Calculated properties

hydroxylated rutile SnO2(110), with 4.7 terminal OH and 4.7 bridging OH per nm², ordered monolayer of the aminosilane C12H29NSi (O-H* + R-SiMe2(NMe2) → O-SiMe2R* + HNMe2, R = octyl), packing density 3.11 molecules/nm², 2 per supercell / BEEF-vdW on rev-vdW-DF2 geometries (remark: not checked against measurements; sensitive to the slab's thickness) / reaction energy per molecule relative to the uncoated surface and gas-phase molecules (negative = favorable) -0.38 eV
pristine (111) facet of Al, ordered monolayer of the thiol C11H22S (R-SH → RS* + ½ H2, R = undec-10-enyl), packing density 4.84 molecules/nm², 1 per supercell / rev-vdW-DF2 (remark: not checked against measurements; a thicker slab binds a little more weakly) / reaction energy per molecule relative to the uncoated surface and gas-phase molecules (negative = favorable) -1.95 eV / reaction energy per unit area relative to the uncoated surface and gas-phase molecules (negative = favorable) -9.4 eV/nm²